{"compound": "monoclinic Pb2CdSnTe4", "space_group": "P2/m", "system": "As dopant on a Te site (next to 1 Cd, 3 Pb and 2 Sn), 12.5% As substitution", "method": "r2SCAN+rVV10", "calculated energy of the lowest unoccupied state relative to the highest occupied state [eV]": 0.000}
{"compound": "orthorhombic RbKAu2S2", "space_group": "Amm2", "system": "As dopant on a S site (6-fold site), substitution level 1/8", "method": "HISS", "calculated energy of the lowest unoccupied state relative to the highest occupied state [eV]": 1.538, "M_tot per cell [μB]": 1, "largest local magnetic moment (spin contribution) [μB]": 0.369}
{"compound": "orthorhombic MgHOF", "space_group": "Pnma", "system": "N dopant on an O site, substitution level 1/8", "method": "HLE17", "calculated energy of the lowest unoccupied state relative to the highest occupied state [eV]": 2.294}
{"compound": "monoclinic MgCd2Zn3O6", "space_group": "Pm", "system": "Cu dopant on a Cd site (site 1 of 2), substitution level 1/4", "method": "PBEsol", "calculated energy of the lowest unoccupied state relative to the highest occupied state [eV]": 0.000}
{"compound": "rhombohedral Ga6AlN7", "space_group": "R3m", "system": "Ge dopant on a Ga site (site 5 of 6), 16.7% Ge substitution", "method": "HSE06", "calculated energy of the lowest unoccupied state relative to the highest occupied state [eV]": 0.000}
{"compound": "triclinic Sn2SiGe3", "space_group": "P1", "system": "neutral Sn monovacancy (next to 3 Ge and 1 Sn), 24 atoms per supercell", "method": "HSE06", "calculated energy of the lowest unoccupied state relative to the highest occupied state [eV]": 0.000}
{"compound": "RbAuI4O12", "space_group": "C2", "system": "neutral Au-on-I antisite (site 1 of 2), 36-atom cell", "method": "LDA", "calculated energy of the lowest unoccupied state relative to the highest occupied state [eV]": 0.443}
{"compound": "wolframite-type ScNbO4", "space_group": "P2/c", "system": "Mo dopant on a Nb site, substitution level 1/4", "method": "RS-DDH", "calculated energy of the lowest unoccupied state relative to the highest occupied state [eV]": 2.424, "M_tot per cell [μB]": 1, "largest local magnetic moment (spin contribution) [μB]": 0.547}
{"compound": "rhombohedral InGeTe", "space_group": "R-3m", "system": "Al dopant on an In site, substitution level 1/8", "method": "rev-vdW-DF2", "calculated energy of the lowest unoccupied state relative to the highest occupied state [eV]": 0.000}
{"compound": "orthorhombic RuAl2", "space_group": "Fddd", "system": "Ti dopant on a Ru site, substitution level 1/8", "method": "HSE06", "remark": "doubtful: the moment doesn't fit the electron count, so bands are partly filled on this k-mesh", "calculated energy of the lowest unoccupied state relative to the highest occupied state [eV]": 0.000, "M_tot per cell [μB]": 3.25, "largest local magnetic moment (spin contribution) [μB]": 1.367}
{"compound": "HfGeO4", "space_group": "P4/nbm", "system": "Y substituting for Hf, 1 in 8", "method": "DSH", "calculated energy of the lowest unoccupied state relative to the highest occupied state [eV]": 0.000, "M_tot per cell [μB]": 1, "largest local magnetic moment (spin contribution) [μB]": 0.058}
{"compound": "Ru3Sn7", "space_group": "Im-3m", "method": "HSEsol", "calculated energy of the lowest unoccupied state relative to the highest occupied state [eV]": 0.000}
{"compound": "trigonal In4NP3", "space_group": "P3m1", "system": "neutral P monovacancy (site 3 of 3), 32 atoms per supercell", "method": "r2SCAN+D4", "calculated energy of the lowest unoccupied state relative to the highest occupied state [eV]": 0.000}
{"compound": "monoclinic Mg3GaAlN4", "space_group": "Cc", "system": "Co dopant on an Al site, substitution level 1/4", "method": "LDA", "calculated energy of the lowest unoccupied state relative to the highest occupied state [eV]": 0.000}
{"compound": "triclinic Ga5AlPSb5", "space_group": "P1", "system": "neutral Li interstitial defect, 24 atoms per supercell", "method": "HSE06", "calculated energy of the lowest unoccupied state relative to the highest occupied state [eV]": 0.000}
{"compound": "tetragonal AuCuIn2Te4", "space_group": "I-42m", "system": "Hg dopant on an Au site, substitution level 1/5", "method": "r2SCAN", "calculated energy of the lowest unoccupied state relative to the highest occupied state [eV]": 0.000}
{"compound": "In7GaAsSb7", "space_group": "P1", "system": "neutral In vacancy (site 1 of 7), 48-atom cell", "method": "r2SCAN", "remark": "doubtful: the moment doesn't fit the electron count, so bands are partly filled on this k-mesh", "calculated energy of the lowest unoccupied state relative to the highest occupied state [eV]": 0.000}
{"compound": "KAsS3", "space_group": "P21", "system": "neutral S-on-As antisite, 30-atom cell", "method": "r2SCANh", "calculated energy of the lowest unoccupied state relative to the highest occupied state [eV]": 1.238, "M_tot per cell [μB]": 1, "largest local magnetic moment (spin contribution) [μB]": 0.282}
{"compound": "K3Ni2F7", "space_group": "I4/mmm", "method": "AM05", "remark": "not the ground state", "calculated energy of the lowest unoccupied state relative to the highest occupied state [eV]": 0.184}
{"compound": "triclinic Ge6S3SeTe2", "space_group": "P1", "system": "As dopant on a Te site (site 1 of 2), substitution level 1/4", "method": "LDA", "calculated energy of the lowest unoccupied state relative to the highest occupied state [eV]": 0.000}
{"compound": "tetragonal Zr3Au2Al", "space_group": "I41/amd", "system": "neutral Al-on-Au antisite defect, 48 atoms per supercell", "method": "r2SCAN+D3(BJ)-ATM", "calculated energy of the lowest unoccupied state relative to the highest occupied state [eV]": 0.000}
{"compound": "epsilon-InSe", "space_group": "P-6m2", "system": "Re substituting for In (site 1 of 2), 25% Re", "method": "HSE06+D3(BJ)", "calculated energy of the lowest unoccupied state relative to the highest occupied state [eV]": 0.000, "M_tot per cell [μB]": 0.000, "largest local magnetic moment (spin contribution) [μB]": 0.000}
{"compound": "Mg2CdZn5O8", "space_group": "R3m", "system": "neutral Cu interstitial, 48-atom cell", "method": "PBEsol", "calculated energy of the lowest unoccupied state relative to the highest occupied state [eV]": 0.000}
{"compound": "delafossite ScCuO2", "space_group": "R-3m", "system": "Te dopant on a Cu site, substitution level 1/7", "method": "DD-PBE0", "calculated energy of the lowest unoccupied state relative to the highest occupied state [eV]": 0.000}
{"compound": "tetragonal Ge5Si7", "space_group": "P-4m2", "system": "neutral Si monovacancy (site 3 of 4), 48 atoms per supercell", "method": "HSE06", "calculated energy of the lowest unoccupied state relative to the highest occupied state [eV]": 0.000}
{"compound": "cubic PtGeTe", "space_group": "P213", "system": "neutral native Ge interstitial, 24 atoms per supercell", "method": "SOGGA", "calculated energy of the lowest unoccupied state relative to the highest occupied state [eV]": 0.000}
{"compound": "Mg3N2", "space_group": "Ia-3", "system": "Pt substituting for Mg, 1 in 24", "method": "r2SCAN+D3(BJ)", "calculated energy of the lowest unoccupied state relative to the highest occupied state [eV]": 0.690}
{"compound": "trigonal Hf2SeTe3", "space_group": "P-3m1", "system": "Br dopant on a Se site, substitution level 1/6", "method": "BEEF-vdW", "calculated energy of the lowest unoccupied state relative to the highest occupied state [eV]": 0.000}
{"compound": "cubic Rb2TiBr6", "space_group": "Fm-3m", "system": "neutral native Br interstitial, 36 atoms per supercell", "method": "r2SCAN+D3(BJ)-ATM", "calculated energy of the lowest unoccupied state relative to the highest occupied state [eV]": 0.000}
{"compound": "Zn8S5SeTe2", "space_group": "P3m1", "system": "neutral Se-on-S antisite (site 2 of 5), 48-atom cell", "method": "LDA", "calculated energy of the lowest unoccupied state relative to the highest occupied state [eV]": 0.136}
{"compound": "tetragonal K2GeCl6", "space_group": "I4/m", "system": "neutral H interstitial defect, 36 atoms per supercell", "method": "r2SCANh", "calculated energy of the lowest unoccupied state relative to the highest occupied state [eV]": 0.907, "M_tot per cell [μB]": 1, "largest local magnetic moment (spin contribution) [μB]": 0.262}
{"compound": "monoclinic Cd2HgSeTe2", "space_group": "C2", "system": "neutral Se monovacancy, 24 atoms per supercell", "method": "HSE06", "calculated energy of the lowest unoccupied state relative to the highest occupied state [eV]": 0.000}